{"compound": "GaTb₂Te", "space_group": "Cmcm", "system": "(010)-oriented surface", "method": "r²SCAN", "surface energy per unit area [J/m^2]": 0.3}
{"compound": "GaHf₄N₂", "space_group": "P6₃/mmc", "system": "(202̄1)-oriented surface", "method": "r²SCAN", "surface energy per unit area [J/m^2]": 1.9}
{"compound": "W₂TmLiO₈", "space_group": "P2/c", "system": "(010)-oriented surface", "method": "r²SCAN", "surface energy per unit area [J/m^2]": 0.6}
{"compound": "Pd₆Si", "space_group": "Cmcm", "system": "(310)-oriented surface", "method": "r²SCAN", "surface energy per unit area [J/m^2]": 1.5}
{"compound": "Na₅ICl₄", "space_group": "R3̄m", "system": "(101̄7)-oriented surface", "method": "r²SCAN", "surface energy per unit area [J/m^2]": 0.2}
{"compound": "AgCu₂La₂", "space_group": "Cmmm", "system": "(041)-oriented surface", "method": "r²SCAN", "surface energy per unit area [J/m^2]": 0.9}
{"compound": "alpha-Sc", "system": "(112̄0)-oriented surface", "method": "r²SCAN", "surface energy per unit area [J/m^2]": 1.3}
{"compound": "Ru₂CeB₂", "space_group": "Fddd", "system": "(101)-oriented surface", "method": "r²SCAN", "surface energy per unit area [J/m^2]": 1.9}
{"compound": "TcTi₇Al₁₆O₄₀", "space_group": "Fmm2", "system": "(011)-oriented surface", "method": "r²SCAN", "surface energy per unit area [J/m^2]": 1.1}
{"compound": "NbTa₆", "space_group": "R3̄", "system": "(101̄0)-oriented surface", "method": "r²SCAN+rVV10", "surface energy per unit area [J/m^2]": 3.0}
{"compound": "CrB-type ScSi", "system": "(010)-oriented surface", "method": "r²SCAN+rVV10", "surface energy per unit area [J/m^2]": 1.4}
{"compound": "MgCa₂TeO₆", "space_group": "P2₁/c", "system": "(110)-oriented surface", "method": "r²SCAN+rVV10", "surface energy per unit area [J/m^2]": 1.7}
{"compound": "MoW₆", "space_group": "R3̄", "system": "(358̄1)-oriented surface", "method": "r²SCAN", "surface energy per unit area [J/m^2]": 3.6}
{"compound": "OsTa₄", "space_group": "I4/m", "system": "(231)-oriented surface", "method": "r²SCAN", "surface energy per unit area [J/m^2]": 3.2}
{"compound": "AgCu₄Zr", "space_group": "F4̄3m", "system": "(100)-oriented surface", "method": "GGA-PBEsol", "surface energy per unit area [J/m^2]": 1.9}
{"compound": "CdAg₂SiS₄", "space_group": "Pmn2₁", "system": "(110)-oriented surface", "method": "r²SCAN+rVV10", "surface energy per unit area [J/m^2]": 0.4}
{"compound": "GaMgLa", "space_group": "P6̄2m", "system": "(213̄1)-oriented surface", "method": "r²SCAN", "surface energy per unit area [J/m^2]": 1.1}
{"compound": "TiS", "space_group": "P6₃/mmc", "system": "(202̄1)-oriented surface", "method": "GGA-PBEsol", "surface energy per unit area [J/m^2]": 1.5}
{"compound": "Sc₆CN₂", "space_group": "C2/m", "system": "(201̄)-oriented surface", "method": "r²SCAN", "surface energy per unit area [J/m^2]": 1.4}
{"compound": "AlB2-type NbB2", "space_group": "P6/mmm", "system": "(11-22) surface", "method": "r²SCAN+rVV10", "surface energy per unit area [J/m^2]": 2.4}
{"compound": "Sc2Ir5ZnB2", "space_group": "P4/mbm", "system": "(110) surface", "method": "r²SCAN", "surface energy per unit area [J/m^2]": 2.2}
{"compound": "Y2Ni2Ga", "space_group": "Immm", "system": "(011) surface, no spin", "method": "r²SCAN", "surface energy per unit area [J/m^2]": 1.4}
{"compound": "Tc₄Ti₃U", "space_group": "Pmmm", "system": "(010)-oriented surface", "method": "r²SCAN", "surface energy per unit area [J/m^2]": 2.2}
{"compound": "AuPd₂Sc", "space_group": "Pmmn", "system": "(021)-oriented surface", "method": "r²SCAN+rVV10", "surface energy per unit area [J/m^2]": 1.8}